First-principles data

| formula | space group | system | functional | remark | result |
|---|---|---|---|---|---|
| (10-10) Cd3S2Te surface | P63mc | t_film = 11.1 Å | HSE06 | - | calculated bandgap 1.52 eV |
| AlPt6Ta | P4/mmm | neutral V_Al, 32-atom supercell | r²SCAN | - | DOS within ~0.4 eV of EF 0.416 states/eV per atom |
| Ag3ZnAl6 | P-3m1 | (10-10) surface, 5.1 Å film | HSE06 | - | electron work function 4.36 eV |
| (110) Ti2HfC3 surface | I4/mmm | t_film = 13.3 Å | BEEF-vdW | - | DOS within ~0.2 eV of EF 0.153 states/eV per atom |
| RuNb5 | P4/mmm | neutral V_Nb (site 1 of 3), niobium-rich, 24 atoms/cell | LDA | doubtful: it includes the strain energy of another functional's geometry | ΔEf 3.55 eV |
| CdCu2SiS2Te2 | C2 | Br_Te, sublattice concentration 1/8 | HSE06 | - | calculated largest spacing between adjacent energy levels near the Fermi level 0.929 eV; calculated energy gap between occupied and unoccupied states 0.000 eV |
| Pt4Ni3CoSe16 | P1 | - | r²SCAN+rVV10 | - | DOS within ~0.4 eV of EF 0.301 states/eV per atom; E_mix (ref. CoPtSe4 and NiPtSe4, both P1) -6.471 meV per atom |
| (100) Al3Pt surface | Pnma | t_film = 10.2 Å | HSE06 | - | DOS within ~0.2 eV of EF 0.311 states/eV per atom |
| BiSc6Sb2Se3 | C2/m | - | PET-MAD-S 1.6 (machine-learned potential) | - | S-wave velocity of the polycrystalline material 2.698 km s⁻¹; ΘD (elastic) 312.9 K |
| Al2CoMn | Fm-3m | neutral V_Co, 32-atom supercell | PBEsol+DMFT | - | largest lasting magnetic moment of any d shell in the paramagnetic regime 2.237 μ_B; maximum short-time (τ = 0) d-shell moment 2.711 μ_B |
| SnY2S | I41/amd | - | PBEsol | - | DOS within ~0.4 eV of EF 0.304 states/eV per atom; GH 39.03 GPa; VRH Young's modulus 99.29 GPa; elastic stiffness constant C11 171.4 GPa; elastic stiffness constant C12 21.84 GPa; elastic stiffness constant C13 18.43 GPa |
| Zn2Sr3Ba | P4mm | - | HSE06 | doubtful: it includes the strain energy of another functional's geometry | ΔHf -0.11 eV atom⁻¹ |